{"formula": "Cl-terminated Ge(100)-(2×1) (one Cl on each dimer atom) after adsorption of 0.8 O per nm²", "case": "reaction O(g) → O(surface), cell area 1.28 nm²", "xc": "HSE06//r²SCAN+rVV10", "remark": "r2SCAN+rVV10 missed its lab check on metals; a rebuilt layer, which a real surface needn't reach", "mean reaction energy between zero coverage and this coverage [eV]": -5.04}